Relaxed structures from a DFT study of interstitial O near the interface of Hf0.5Zr0.5O2/SiO2 on Si(001)

They can include metastable forms and reference structures, such as a clean host or a free molecule. Learned potentials proposed many of the starting structures, and made any amorphous part.

A periodic cell (H4Hf17O131Si122Zr16), relaxed in r2SCAN:
290
Lattice="10.8885 0 0 0 10.8885 0 1.0861 -0.355 38.0228" pbc="T T T"
O 2.844 2.725 0.13
O 8.317 8.106 0.21
Si 4.028 3.848 0.266
Si 9.458 9.264 0.271
Si 1.585 1.724 0.407
Si 2.002 7.047 0.403
Si 4.106 9.381 0.424
Si 7.204 6.961 0.513
Si 7.515 1.798 0.574
Si 9.185 3.579 0.607
Si 2.827 0.051 1.612
Si 5.672 2.782 1.645
Si 0.241 8.151 1.556
Si 8.486 0.019 1.721
Si 3.037 5.454 1.723
Si 8.316 5.381 1.811
Si 5.636 8.192 1.751
Si 0.105 2.76 1.851
Si 4.273 1.379 2.974
Si 9.789 6.794 3.009
Si 1.533 9.534 3.006
Si 1.565 4.152 3.072
Si 4.346 6.799 3.134
Si 7.036 9.572 3.053
Si 9.788 1.294 3.198
Si 6.926 4.099 3.162
Si 5.631 0.029 4.386
Si 2.933 2.738 4.38
Si 8.351 2.705 4.445
Si 0.222 5.488 4.446
Si 2.916 8.188 4.391
Si 8.407 8.168 4.378
Si 5.65 5.466 4.541
Si 0.261 10.839 4.501
Si 1.611 1.375 5.796
Si 6.983 1.363 5.789
Si 4.254 4.082 5.808
Si 9.736 4.092 5.78
Si 1.572 6.846 5.79
Si 7.061 6.838 5.813
Si 4.288 9.544 5.768
Si 9.738 9.5 5.803
Si 8.365 -0.001 7.122
Si 0.218 2.731 7.14
Si 5.64 2.732 7.146
Si 2.915 5.474 7.143
Si 5.666 8.194 7.145
Si 2.956 0.02 7.168
Si 8.398 5.452 7.171
Si 0.209 8.161 7.171
Si 4.318 1.383 8.534
Si 9.72 1.365 8.485
Si 1.565 4.119 8.502
Si 7.003 4.086 8.507
Si 4.298 6.813 8.502
Si 9.748 6.811 8.548
Si 1.573 9.532 8.508
Si 7.031 9.55 8.515
Si 11.061 -0.016 9.84
Si 2.959 2.789 9.849
Si 5.698 0.03 9.881
Si 8.352 2.712 9.862
Si 11.102 5.448 9.898
Si 5.653 5.451 9.872
Si 2.955 8.185 9.867
Si 8.372 8.182 9.89
Si 1.565 1.386 11.088
Si 9.687 4.089 11.21
Si 1.589 6.827 11.231
Si 6.993 6.821 11.237
Si 4.357 9.542 11.21
Si 7.032 1.366 11.3
Si 4.322 4.111 11.286
Si 9.71 9.543 11.281
Si 2.971 0.092 12.417
Si 11.064 2.662 12.45
Si 2.97 5.522 12.619
Si 8.343 5.467 12.592
Si 5.684 8.19 12.644
Si 11.116 8.182 12.594
Si 8.335 -0.03 12.712
Si 5.684 2.737 12.674
Si 1.534 4.049 13.725
Si 1.673 9.617 13.766
Si 4.285 1.319 13.946
Si 9.738 6.824 13.948
Si 9.788 1.334 13.95
Si 7.017 4.129 14.051
Si 4.258 6.928 14.063
Si 7.005 9.491 14.169
Si 2.632 2.529 15.081
Si 10.945 5.193 15.089
Si 0.565 0.197 15.186
Si 8.733 2.979 15.215
Si 3.284 8.782 15.24
Si 5.854 5.779 15.331
Si 5.099 10.409 15.259
Si 8.246 7.859 15.474
O 1.575 1.404 15.63
O 9.853 4.095 15.7
O 7.067 6.775 15.785
H 0.852 5.824 16.165
O 3.07 3.349 16.415
O 8.182 2.211 16.548
O 11.208 10.262 16.587
H 5.375 -0.046 16.659
O 5.105 5.437 16.739
O 2.497 8.661 16.707
O 8.918 8.127 16.958
Si 1.294 9.375 17.557
O 6.49 3.603 17.913
Si 7.864 2.755 18.04
Si 2.598 3.403 17.962
O 10.029 5.939 17.984
O 1.073 4.001 18.073
Si 5.312 4.686 18.146
Si 9.789 7.53 18.202
O 11.232 8.261 18.244
O 9.236 3.501 18.529
O 2.679 1.917 18.569
Si 10.512 4.528 18.644
O 3.829 4.23 18.652
O 1.979 10.276 18.714
O 7.44 1.554 19.007
O 5.928 5.624 19.315
Si 2.075 0.784 19.534
O 9.006 7.771 19.631
O 0.573 1.297 19.899
O 6.653 10.123 20.008
O 10.758 4.801 20.211
Si 7.532 0.588 20.286
O 9.13 0.289 20.449
Si 6.388 5.25 20.826
O 2.945 0.621 20.881
Si 10.393 1.064 21.065
O 7.843 4.607 21.079
Si 9.216 8.047 21.223
Hf 6.005 8.847 21.345
O 5.309 4.198 21.467
O 6.379 6.721 21.529
O 10.409 9.001 21.548
O 7.097 1.25 21.685
O 3.287 5.796 21.723
Zr 9.744 4.519 21.825
O 10.041 2.454 21.897
O 4.149 8.279 21.925
O 9.356 6.651 22.092
O 7.883 8.637 22.052
O 2.871 3.183 22.189
Si 3.919 4.396 22.234
O 1.556 7.701 22.205
O 11.046 0.326 22.356
Si 3.033 7.221 22.425
O 5.425 10.31 22.624
Hf 3.156 1.077 22.792
Zr 0.692 9.265 23.144
O 11.325 4.847 23.163
O 2.585 10.006 23.302
Zr 7.609 6.689 23.37
Hf 6.606 0.889 23.577
O 4.912 1.973 23.576
O 1.612 1.857 23.765
O 6.48 5.055 23.848
O 3.87 4.611 23.898
Hf 10.45 1.593 23.966
O 8.432 2.018 24.027
O 8.881 4.923 23.962
O 3.362 7.242 24.101
O 5.893 7.661 24.091
Hf 1.861 3.871 24.203
Zr 4.439 9.252 24.183
O 11.501 7.881 24.729
O 10.627 -0.214 24.769
Zr 10.463 6.065 24.779
O 8.768 7.514 24.824
Hf 5.054 5.969 25.024
O 6.257 10.19 24.951
O 3.724 0.36 25.1
Zr 7.537 3.66 25.061
O 11.002 3.133 25.283
O 1.428 5.523 25.502
O 6.59 1.725 25.563
Zr 4.539 2.269 25.719
O 2.702 3.069 25.95
O 5.606 4.072 25.978
Hf 2.176 7.368 26.076
O 3.735 8.82 26.119
O 6.747 6.308 26.334
O 3.8 6.084 26.574
O 8.635 9.806 26.577
O 9.821 6.028 26.661
Zr 6.824 -0.233 26.833
Hf 8.344 7.618 26.826
Hf 10.545 10.498 26.822
O 1.466 0.838 26.884
O 1.279 9.173 26.929
O 8.012 3.789 26.967
Zr 3.032 10.533 27.001
O 9.94 1.527 27.086
Hf 0.936 2.777 27.193
O 4.693 1.012 27.371
O 6.606 8.761 27.625
Zr 6.515 4.99 27.93
O 1.934 6.943 28.116
O 9.966 7.946 28.117
O 7.29 1.184 28.221
O 10.4 3.964 28.265
Hf 8.893 2.55 28.446
O 2.239 3.826 28.389
O 4.896 3.75 28.504
Zr 3.377 5.528 28.578
O 8.038 6.204 28.6
Hf 9.97 5.892 28.84
O 5.241 6.469 28.92
O 10.578 10.38 28.902
O 2.675 9.847 29.001
Zr 11.697 8.562 29.061
Zr 5.61 1.981 29.196
O 0.899 1.906 29.389
Hf 5.876 8.378 29.446
O 7.284 3.494 29.461
O 5.352 10.429 29.462
O 3.744 1.548 29.933
O 11.115 6.927 30.196
O 9.236 1.892 30.338
Hf 2.332 2.985 30.262
O 7.486 8.187 30.439
O 2.921 5.116 30.475
Zr 10.867 0.516 30.646
Hf 3.66 10.471 30.586
O 9.528 4.689 30.813
O 4.163 8.319 30.777
O 11.674 9.383 30.977
O 5.829 2.463 31.298
Zr 7.902 3.231 31.49
O 1.937 0.897 31.625
O 5.115 9.152 31.583
O 1.028 3.682 31.712
Si 10.559 4.511 32.034
Si 7.78 8.375 32.02
O 3.481 3.336 32.15
O 7.04 4.906 32.182
Hf 11.195 7.868 32.242
O 9.231 7.797 32.29
O 9.932 0.203 32.419
O 2.385 7.193 32.394
O 7.57 9.933 32.379
Si 4.804 2.528 32.567
Zr 2.503 5.156 32.573
O 7.775 1.692 32.727
O 11.232 5.799 32.724
O 2.986 9.783 32.75
O 4.217 1.019 32.87
O 6.638 7.551 32.88
Si 8.441 0.256 33.028
Si 2.66 0.442 33.034
O 9.748 3.597 33.146
O 4.748 6.007 33.079
Hf 4.005 7.977 33.127
Si 6.401 5.945 33.21
O 5.414 3.233 33.904
O 11.179 8.724 34.036
O 1.883 0.795 34.367
O 2.457 5.219 34.54
O 8.261 0.06 34.646
O 7.181 5.773 34.634
Si 9.972 3.439 34.806
O 3.393 7.658 34.968
O 11.5 2.892 35.152
O 8.776 2.512 35.335
O 9.236 7.458 35.344
O 3.475 2.51 35.398
Si 5.101 2.768 35.45
O 9.645 4.909 35.379
Si 1.937 1.948 35.515
Si 10.73 8.138 35.458
O 6.192 1.549 35.624
Si 8.481 6.042 35.58
Si 2.422 6.468 35.567
Si 7.809 1.239 35.653
O 11.799 6.979 35.833
O 5.423 3.797 36.677
O 10.793 9.226 36.696
O 1.854 1.258 36.981
O 2.851 5.896 37.024
O 7.871 5.978 37.085
O 8.167 0.788 37.153
H 5.838 9.591 37.231
H 10.755 3.648 37.301
O 4.109 7.888 37.976

A periodic cell (H4Hf17O131Si122Zr16), relaxed in HSE06:
290
Lattice="10.8885 0 0 0 10.8885 0 1.0861 -0.355 38.0228" pbc="T T T"
O 2.867 2.723 0.16
O 8.339 8.125 0.229
Si 4.038 3.853 0.305
Si 9.483 9.276 0.28
Si 1.608 1.722 0.415
Si 2.03 7.063 0.37
Si 4.127 9.402 0.443
Si 7.228 6.978 0.514
Si 7.519 1.812 0.602
Si 9.189 3.581 0.634
Si 0.263 8.15 1.549
Si 2.842 0.059 1.634
Si 8.496 0.023 1.728
Si 5.68 2.79 1.678
Si 3.035 5.468 1.724
Si 8.325 5.392 1.821
Si 5.651 8.196 1.757
Si 0.118 2.759 1.855
Si 4.282 1.384 2.996
Si 9.805 6.801 3.01
Si 1.544 9.533 3.01
Si 1.571 4.159 3.074
Si 4.354 6.804 3.136
Si 7.049 9.575 3.06
Si 9.798 1.297 3.202
Si 6.937 4.112 3.176
Si 5.641 0.029 4.394
Si 2.938 2.746 4.387
Si 8.362 2.709 4.447
Si 0.227 5.489 4.449
Si 2.926 8.191 4.394
Si 8.419 8.17 4.379
Si 5.653 5.472 4.549
Si 0.268 10.838 4.503
Si 1.616 1.376 5.796
Si 6.992 1.366 5.79
Si 4.26 4.085 5.814
Si 9.743 4.094 5.783
Si 1.581 6.847 5.789
Si 7.07 6.841 5.813
Si 4.296 9.545 5.772
Si 9.746 9.501 5.806
Si 8.371 -0.001 7.122
Si 0.222 2.73 7.139
Si 5.646 2.731 7.145
Si 2.919 5.475 7.145
Si 5.672 8.194 7.145
Si 2.961 0.021 7.165
Si 8.402 5.452 7.17
Si 0.216 8.16 7.17
Si 4.322 1.382 8.532
Si 9.724 1.363 8.483
Si 1.569 4.117 8.499
Si 7.007 4.084 8.504
Si 4.303 6.812 8.499
Si 9.753 6.809 8.544
Si 1.579 9.531 8.504
Si 7.036 9.55 8.512
Si 11.063 -0.02 9.834
Si 2.96 2.786 9.844
Si 5.701 0.027 9.876
Si 8.354 2.709 9.858
Si 5.655 5.447 9.866
Si 11.105 5.443 9.892
Si 2.959 8.183 9.863
Si 8.375 8.178 9.884
Si 1.566 1.381 11.079
Si 9.69 4.085 11.204
Si 1.592 6.823 11.223
Si 6.994 6.815 11.228
Si 4.361 9.538 11.205
Si 7.033 1.361 11.294
Si 4.323 4.108 11.279
Si 9.713 9.538 11.272
Si 2.972 0.088 12.406
Si 11.063 2.654 12.441
Si 2.971 5.519 12.611
Si 8.341 5.46 12.581
Si 5.686 8.181 12.636
Si 11.114 8.173 12.582
Si 8.335 -0.039 12.7
Si 5.682 2.731 12.664
Si 1.534 4.043 13.713
Si 1.674 9.607 13.748
Si 4.282 1.314 13.935
Si 9.784 1.324 13.938
Si 9.733 6.816 13.935
Si 7.016 4.122 14.038
Si 4.261 6.921 14.056
Si 7.008 9.478 14.155
Si 2.626 2.519 15.071
Si 10.933 5.177 15.071
Si 0.564 0.184 15.164
Si 8.723 2.963 15.206
Si 3.287 8.779 15.222
Si 5.102 10.4 15.234
Si 5.857 5.769 15.325
Si 8.246 7.848 15.468
O 1.569 1.393 15.596
O 9.84 4.081 15.672
O 7.065 6.77 15.768
H 0.829 5.801 16.158
O 3.041 3.326 16.417
O 8.174 2.196 16.543
H 5.38 -0.06 16.634
O 11.215 10.256 16.567
O 5.123 5.412 16.734
O 2.506 8.669 16.691
O 8.918 8.108 16.952
Si 1.3 9.375 17.54
O 6.469 3.556 17.911
Si 7.856 2.732 18.037
Si 2.577 3.394 17.964
O 10.038 5.939 18.002
O 1.061 4.004 18.085
Si 5.309 4.655 18.14
Si 9.796 7.529 18.2
O 11.237 8.261 18.221
O 9.216 3.505 18.507
O 2.641 1.919 18.591
O 3.819 4.217 18.636
Si 10.496 4.519 18.651
O 1.974 10.274 18.703
O 7.456 1.541 19.027
O 5.931 5.576 19.317
Si 2.052 0.77 19.544
O 9.027 7.779 19.632
O 11.431 1.25 19.92
O 6.627 10.12 20.027
O 10.715 4.756 20.226
Si 7.505 0.58 20.315
O 9.098 0.27 20.5
Si 6.364 5.216 20.838
O 2.919 0.612 20.891
Si 10.372 1.037 21.094
O 7.812 4.572 21.117
Si 9.202 8.017 21.232
Hf 5.986 8.818 21.345
O 5.264 4.184 21.469
O 6.352 6.691 21.529
O 10.377 8.969 21.613
O 7.052 1.233 21.71
O 3.249 5.791 21.725
Zr 9.716 4.493 21.841
O 10.028 2.429 21.922
O 4.132 8.266 21.916
O 7.86 8.587 22.046
O 9.324 6.61 22.081
O 2.837 3.178 22.21
Si 3.879 4.393 22.237
O 1.542 7.706 22.217
O 11.025 0.299 22.385
Si 3.015 7.219 22.426
O 5.461 10.242 22.675
Hf 3.105 1.069 22.806
O 11.276 4.825 23.189
Zr 0.682 9.247 23.169
O 2.58 9.988 23.312
Zr 7.584 6.663 23.362
Hf 6.578 0.861 23.612
O 4.862 1.914 23.598
O 1.567 1.855 23.768
O 6.453 5.041 23.838
O 3.834 4.615 23.894
Hf 10.418 1.572 23.987
O 8.402 2.005 24.042
O 8.847 4.911 23.971
O 3.346 7.239 24.1
O 5.876 7.642 24.097
Hf 1.835 3.859 24.22
Zr 4.422 9.231 24.204
O 11.47 7.859 24.738
Zr 10.426 6.046 24.789
O 8.744 7.486 24.81
O 10.601 10.655 24.802
Zr 7.492 3.645 25.049
Hf 5.031 5.949 25.017
O 6.17 10.195 25.047
O 3.65 0.355 25.135
O 10.977 3.107 25.301
O 1.388 5.51 25.509
O 6.546 1.741 25.552
Zr 4.516 2.211 25.753
O 2.682 3.046 25.948
O 5.574 4.055 25.962
Hf 2.144 7.352 26.085
O 3.687 8.811 26.116
O 6.732 6.254 26.315
O 3.777 6.088 26.574
O 8.568 9.804 26.628
O 9.773 6.005 26.663
Hf 8.306 7.608 26.809
Hf 10.492 10.462 26.849
O 1.427 0.809 26.928
Zr 6.719 10.588 26.944
O 7.986 3.754 26.953
O 1.251 9.154 26.956
Zr 2.987 10.512 27.004
O 9.925 1.498 27.118
Hf 0.897 2.745 27.193
O 4.683 0.945 27.379
O 6.568 8.646 27.61
Zr 6.494 4.919 27.875
O 1.895 6.899 28.118
O 9.954 7.938 28.09
O 7.238 1.191 28.232
O 10.363 3.951 28.272
O 4.877 3.709 28.447
O 2.21 3.761 28.395
Hf 8.867 2.525 28.455
Zr 3.321 5.445 28.532
O 7.967 6.234 28.597
Hf 9.916 5.895 28.824
O 5.202 6.287 28.938
O 10.577 10.352 28.936
O 2.719 9.775 29.006
Zr 11.69 8.542 29.063
O 5.45 10.188 29.189
Zr 5.623 2.026 29.268
O 0.875 1.882 29.453
O 7.281 3.514 29.462
Hf 5.922 8.076 29.459
O 3.738 1.524 29.876
O 11.045 6.947 30.189
O 9.217 1.893 30.344
Hf 2.338 2.943 30.281
O 5.758 0.059 30.388
O 2.919 5.067 30.438
O 7.496 8.206 30.514
Hf 3.718 10.406 30.584
Zr 10.87 0.495 30.661
O 9.54 4.68 30.828
O 4.57 8.517 30.927
O 11.694 9.373 30.985
O 5.82 2.654 31.332
Zr 7.916 3.27 31.492
O 2.021 0.845 31.637
O 1.045 3.69 31.722
Si 10.58 4.51 32.039
Si 7.769 8.422 32.084
O 3.459 3.364 32.183
O 7.135 4.987 32.19
Hf 11.178 7.869 32.242
O 2.445 7.229 32.286
O 9.907 0.212 32.409
O 9.205 7.83 32.384
Zr 2.511 5.192 32.531
O 7.539 9.962 32.458
Si 4.825 2.646 32.617
O 7.77 1.734 32.718
O 11.258 5.816 32.693
O 3.272 9.854 32.703
O 6.534 7.627 32.88
Si 8.428 0.301 33.041
Si 2.797 0.486 33.041
O 4.305 1.137 32.96
O 4.782 5.971 33.03
Hf 4.113 7.958 32.996
O 9.785 3.61 33.166
Si 6.425 5.974 33.212
O 5.428 3.355 33.953
O 11.236 8.735 34.028
O 1.974 0.786 34.363
O 2.471 5.266 34.487
O 7.231 5.87 34.623
O 8.284 0.125 34.661
Si 10.014 3.456 34.822
O 3.465 7.668 34.86
O 11.532 2.873 35.16
O 3.499 2.546 35.425
O 8.808 2.553 35.361
O 9.686 4.933 35.377
O 9.313 7.48 35.361
Si 1.98 1.941 35.518
Si 5.119 2.823 35.478
Si 2.502 6.515 35.513
Si 10.8 8.168 35.464
O 6.217 1.613 35.617
Si 8.536 6.079 35.581
Si 7.827 1.293 35.672
O 11.89 7.034 35.833
O 5.439 3.821 36.726
O 10.834 9.244 36.71
O 1.899 1.246 36.98
O 2.939 5.94 36.969
O 7.915 6.005 37.078
O 8.162 0.836 37.171
H 10.743 3.639 37.318
H 5.865 9.621 37.258
O 4.125 7.924 37.99

A periodic cell (H4Hf17O131Si122Zr16), relaxed in HSE06:
290
Lattice="10.8885 0 0 0 10.8885 0 1.0861 -0.355 38.0228" pbc="T T T"
O 2.877 2.753 0.223
O 8.314 8.132 0.231
Si 4.043 3.888 0.345
Si 9.457 9.285 0.286
Si 1.984 7.054 0.427
Si 4.082 9.391 0.445
Si 1.609 1.772 0.506
Si 7.191 6.997 0.521
Si 7.51 1.82 0.598
Si 9.181 3.594 0.656
Si 0.232 8.169 1.577
Si 8.482 0.038 1.734
Si 2.828 0.065 1.653
Si 5.68 2.802 1.691
Si 8.298 5.408 1.823
Si 3.024 5.484 1.77
Si 5.625 8.217 1.769
Si 0.099 2.796 1.916
Si 4.274 1.396 3.004
Si 9.774 6.815 3.022
Si 1.523 9.551 3.027
Si 1.558 4.188 3.118
Si 7.029 9.596 3.066
Si 9.776 1.31 3.223
Si 6.926 4.127 3.188
Si 4.341 6.829 3.161
Si 5.629 0.048 4.405
Si 2.926 2.756 4.399
Si 2.908 8.213 4.409
Si 8.395 8.188 4.387
Si 0.251 -0.034 4.517
Si 8.345 2.726 4.461
Si 0.205 5.519 4.47
Si 5.641 5.487 4.559
Si 1.602 1.391 5.805
Si 6.976 1.385 5.799
Si 4.246 4.1 5.819
Si 9.729 4.111 5.792
Si 1.563 6.872 5.802
Si 7.054 6.857 5.822
Si 9.728 9.516 5.811
Si 4.282 9.565 5.779
Si 8.358 0.018 7.122
Si 0.209 2.747 7.142
Si 5.63 2.749 7.15
Si 2.905 5.493 7.144
Si 5.656 8.211 7.148
Si 2.947 0.037 7.171
Si 8.388 5.468 7.175
Si 11.088 8.181 7.177
Si 4.31 1.397 8.531
Si 9.711 1.382 8.483
Si 1.557 4.136 8.494
Si 6.991 4.102 8.503
Si 4.289 6.829 8.499
Si 9.741 6.826 8.543
Si 1.565 9.549 8.507
Si 7.025 9.566 8.506
Si 11.049 -0.003 9.83
Si 2.95 2.806 9.833
Si 5.692 0.041 9.867
Si 8.338 2.727 9.852
Si 5.643 5.465 9.863
Si 11.095 5.461 9.884
Si 2.946 8.2 9.86
Si 8.362 8.196 9.876
Si 1.555 1.402 11.062
Si 9.674 4.109 11.186
Si 1.579 6.839 11.214
Si 6.986 6.835 11.218
Si 4.358 9.55 11.194
Si 7.02 1.375 11.285
Si 4.311 4.121 11.268
Si 9.698 9.554 11.263
Si 2.973 0.113 12.376
Si 11.043 2.673 12.411
Si 5.671 2.747 12.65
Si 2.96 5.531 12.593
Si 8.339 5.488 12.57
Si 5.682 8.193 12.63
Si 11.1 8.19 12.569
Si 8.319 -0.026 12.69
Si 1.509 4.06 13.677
Si 1.677 9.627 13.701
Si 4.272 1.33 13.919
Si 9.775 1.343 13.909
Si 9.724 6.842 13.938
Si 7.016 4.137 14.009
Si 4.261 6.916 14.037
Si 6.998 9.495 14.154
Si 2.603 2.541 15.027
Si 0.561 0.2 15.111
Si 10.925 5.194 15.054
Si 8.716 2.979 15.18
Si 3.281 8.776 15.166
Si 5.082 10.411 15.218
Si 5.862 5.765 15.308
Si 8.233 7.869 15.479
O 1.558 1.408 15.574
O 9.832 4.096 15.651
O 7.052 6.785 15.753
H 0.824 5.811 16.142
O 3.014 3.409 16.338
O 8.151 2.213 16.505
O 11.182 10.227 16.482
H 5.345 -0.057 16.624
O 2.474 8.624 16.613
O 5.163 5.364 16.719
O 8.877 8.118 16.979
Si 1.274 9.348 17.447
Si 2.562 3.431 17.889
Si 7.869 2.705 18.021
O 6.452 3.487 17.97
O 1.054 4.04 18.046
O 10.006 5.946 17.996
Si 5.315 4.622 18.135
Si 9.785 7.535 18.205
O 11.232 8.249 18.169
O 2.612 1.92 18.42
O 9.22 3.504 18.465
O 3.808 4.207 18.601
Si 10.486 4.526 18.627
O 1.958 10.272 18.573
O 7.576 1.47 18.989
O 5.925 5.56 19.305
Si 2.04 0.776 19.377
O 9.097 7.801 19.672
O 11.432 1.264 19.807
O 6.708 10.082 20.002
O 10.707 4.735 20.202
Si 7.579 0.537 20.299
O 9.165 0.215 20.556
O 2.958 0.608 20.682
Si 6.363 5.174 20.82
Si 10.461 1.013 21.052
O 7.806 4.51 21.067
Si 9.233 7.993 21.284
Hf 6.017 8.77 21.297
O 5.26 4.14 21.44
O 6.369 6.627 21.542
O 7.081 1.238 21.657
O 3.247 5.771 21.737
O 4.152 8.227 21.712
Zr 9.691 4.449 21.805
O 10.345 8.981 21.77
O 10.074 2.381 21.9
O 2.788 3.195 22.101
O 9.357 6.558 22.08
O 7.867 8.511 22.061
Si 3.874 4.365 22.201
O 1.607 7.763 22.183
O 11.29 0.336 22.285
Si 3.077 7.239 22.374
Hf 3.01 1.09 22.579
O 5.58 10.132 22.666
O 11.253 4.771 23.136
Zr 0.784 9.272 23.185
O 2.73 10.055 23.344
Zr 7.578 6.631 23.371
Hf 6.575 0.848 23.541
O 4.735 1.738 23.453
O 1.648 1.861 23.807
O 3.869 4.513 23.877
O 8.839 4.878 23.94
O 6.433 4.99 23.852
Hf 10.47 1.593 23.95
O 8.445 1.972 24.048
O 3.413 7.252 24.037
O 5.909 7.605 24.135
Hf 1.835 3.873 24.179
Zr 4.502 9.269 24.285
Zr 10.454 6.043 24.692
O 11.507 7.889 24.718
O 10.714 -0.2 24.765
O 8.809 7.447 24.767
Hf 5.034 5.922 25.035
O 6.362 10.164 25.002
Zr 7.488 3.635 25.054
O 10.984 3.07 25.29
O 3.95 0.226 25.376
O 6.455 1.82 25.393
O 1.425 5.534 25.375
Zr 4.444 2.285 25.65
O 2.625 3.136 25.943
O 5.545 4.064 26.06
Hf 2.155 7.343 26.073
O 3.727 8.712 26.125
O 6.801 6.219 26.298
O 9.899 5.924 26.597
O 3.743 6.039 26.563
O 8.759 9.734 26.596
Hf 8.472 7.531 26.783
Hf 10.645 10.46 26.816
Zr 6.862 10.454 26.904
O 7.969 3.727 26.96
O 1.328 9.125 26.973
O 1.575 0.785 27.056
O 9.996 1.459 27.15
Hf 0.969 2.694 27.179
Zr 3.261 10.476 27.16
O 4.405 1.55 27.496
O 6.91 8.523 27.639
Zr 6.535 5.017 27.931
O 1.801 6.781 28.081
O 10.049 7.832 28.085
O 5.158 10.099 28.1
O 7.158 1.156 28.212
O 10.411 3.851 28.293
Hf 8.828 2.502 28.383
O 2.247 3.696 28.481
Zr 3.341 5.447 28.558
O 8.141 6.078 28.587
O 4.897 3.912 28.699
Hf 10.07 5.824 28.795
O 5.16 6.512 28.832
Zr 0.845 8.498 29.038
O 2.73 9.559 29.031
O 10.582 10.27 28.963
Zr 5.5 2.077 29.148
Hf 5.688 8.414 29.212
O 7.273 3.478 29.45
O 0.976 1.769 29.628
O 3.782 1.336 30.085
O 11.098 6.968 30.239
O 9.186 1.841 30.291
Hf 2.392 2.929 30.368
O 7.236 8.309 30.374
O 2.897 5.153 30.473
Zr 10.719 0.509 30.644
O 5.048 9.754 30.849
Hf 3.079 10.359 30.771
O 9.57 4.643 30.852
O 4.287 8.507 31.008
O 1.053 9.426 31.012
O 5.821 2.556 31.352
Zr 7.873 3.3 31.445
O 1.09 3.745 31.756
O 1.966 0.919 31.896
Si 7.662 8.509 31.906
Si 10.598 4.526 32.079
O 9.158 7.989 32.132
O 3.526 3.42 32.182
O 7.075 5.007 32.158
Hf 11.134 7.894 32.22
O 7.469 10.051 32.34
O 9.88 0.156 32.438
O 2.45 7.291 32.412
Zr 2.54 5.243 32.549
O 7.836 1.794 32.713
Si 4.855 2.648 32.661
O 11.236 5.872 32.708
O 6.526 7.68 32.823
Si 8.386 0.315 33.027
O 3.22 9.893 32.953
O 4.759 6.045 33.104
O 4.29 1.214 33.183
O 9.832 3.64 33.222
Si 6.411 6.034 33.178
Hf 4.054 8.005 33.245
Si 2.805 0.55 33.265
O 5.435 3.41 33.988
O 11.169 8.707 34.029
O 2.43 5.267 34.519
O 8.178 0.125 34.639
O 1.952 0.813 34.568
O 7.202 5.914 34.595
Si 10.003 3.485 34.87
O 3.394 7.648 35.039
O 11.525 2.95 35.25
O 8.818 2.531 35.371
O 9.615 4.947 35.43
O 9.244 7.505 35.354
O 3.481 2.639 35.509
Si 5.11 2.883 35.513
Si 10.739 8.164 35.475
Si 1.965 2.032 35.641
Si 8.474 6.104 35.592
Si 2.401 6.462 35.599
Si 7.8 1.302 35.677
O 6.198 1.663 35.659
O 11.792 7.002 35.863
O 10.801 9.249 36.712
O 5.438 3.872 36.77
O 1.866 1.344 37.098
O 2.82 5.89 37.056
O 7.838 6.051 37.083
O 8.152 0.829 37.171
H 5.804 9.6 37.247
H 10.752 3.665 37.353
O 4.088 7.896 38.005
